Simulation summary

We ran GGA-PBEsol on ReIr5 in Cmmm, No. 65 (under biaxial strain of +3% in the (001) plane, other dimensions fixed) and found that its lowest zone-centre optic mode frequency (negative when imaginary) is 70.03 cm-1. We ran r2SCAN meta-GGA on Y2Ni2Te in P-6m2, No. 187 and found that its cell length a is 4.025 Å, its c lattice constant is 7.921 Å, its density is 6.318 g/cm^3 and its mean nearest-neighbour distance is 2.740 Å. When MgHfO3 in R-3, No. 148 is calculated with r2SCAN meta-GGA, the εs is 13.9. We ran GGA-PBEsol on Cs2KRbPt2C4 in Cm, No. 8 (biaxial ε∥ = -2%, (010) plane) and found that its strain energy Es is 12.19 meV atom⁻¹ and its average in-plane stress (tensile positive) is -3.808 GPa. We ran rVV10 on HfMo2Se5Te in Cm and found that its cell volume per atom is 23.9 Å3/atom. We ran r2SCAN meta-GGA on Ba-I (biaxial ε∥ = -3%, (001) plane) and found that its room-temperature resistivity is 26.1 μΩ cm. In experiments on unstrained Ba (Im-3m), the resistivity is 34.3 μΩ cm (300 K, 99.5% purity). We ran LDA+U on Ca2ZrFeO6 in Fm-3m and found that its magnetic moment is 0.40 μB/atom. When AlBiO2 in C2/m, No. 12 is calculated with r2SCAN meta-GGA, the density of states within about 0.4 eV of the Fermi energy is 0.128 states/eV per atom. We ran PET-OMat-S (machine-learned potential) on CaPdCuGa2 in I-4m2 and found that its lowest zone-centre optic mode frequency (negative when imaginary) is 36.30 cm-1. When Ba2TaSnO6 in P4/mmm (+1.5% uniaxial strain along [110], other dimensions held) is calculated with MACE-MPA-0 (machine-learned potential), the lowest zone-centre optic mode frequency (negative when imaginary) is -106.0 cm-1. When ScZn2Al in P4/mmm, No. 123 is calculated with GGA-PBEsol, the room-temperature resistivity is 14.6 μΩ cm. We ran SevenNet-l3i5 (machine-learned potential) on Sr2YScAg2Se6 in Cm, No. 8 and found that its cell volume per atom is 25.8 Å3/atom. When Ba2STe in P4/mmm, No. 123 is calculated with PET-OMat-S+D3(BJ) (machine-learned potential), the relative energy vs. the R-3m polymorph is 62.26 meV atom⁻¹. We ran GGA-PBEsol on NbMo2In9 in Fmmm, No. 69 and found that its density of states within about 0.4 eV of the Fermi energy is 0.447 states/eV per atom, its electron spin polarization in an energy window around EF is 17.21 %, its isotropic shear modulus μ (Hill approximation) is 48.16 GPa, its polycrystalline Young's modulus (Hill) is 125.7 GPa, its ω_max(Γ) of the simulation cell is 191.9 cm-1 and its largest single-site spin moment (m_max) is 0.753 μB. When In2Ga2N3As in Pmm2 (+3.6% biaxial strain in the (010) plane) is calculated with r2SCAN meta-GGA, the lowest zone-centre optic mode frequency (negative when imaginary) is 65.00 cm-1. When Mo2GeSi3 in Pmm2, No. 25 (lattice parameters set to Ti2GeSi3 values) is calculated with GGA-PBEsol, the density of states within about 0.2 eV of the Fermi energy is 0.347 states/eV per atom, the direction-averaged ωp is 3.752 eV and the ⟨ρλ⟩ (orientational average) is 17.12 10⁻¹⁶ Ω m². When Ga4AlP4Sb in Imm2 is calculated with HSE06 hybrid DFT, the ΔHf is -0.45 eV atom⁻¹. When Hf2MnNi in Immm, No. 71 is calculated with mBEEF, the density of states within about 0.4 eV of the Fermi energy is 0.788 states/eV per atom. We ran HSE06 hybrid DFT on Cd4ZnTe5 in I-4m2, No. 119 and found that its cell volume per atom is 34.0 Å3/atom. We ran GGA-PBEsol on KAgTe in P-6m2 (remark: without LO-TO splitting) and found that its highest-frequency Γ mode without LO–TO splitting is 149 cm-1. When TiV2Ga3 in Cmmm is calculated with PET-OMAD-S (machine-learned potential), the cell volume per atom is 14.0 Å3/atom. When Ca2HgO3 in R-3m, No. 166 is calculated with rev-vdW-DF2, the calculated min. direct gap is 2.716 eV. When GaGeP in P3m1, No. 156 (under +4.5% shear between [0001] and [11-20]) is calculated with r2SCAN+D3(BJ), the strain energy Es is 6.758 meV atom⁻¹ and the shear component of the stress tensor is 2.306 GPa. We ran r2SCAN meta-GGA on La2TaVO8 in I-4m2, No. 119 and found that its cell volume per atom is 15.9 Å3/atom.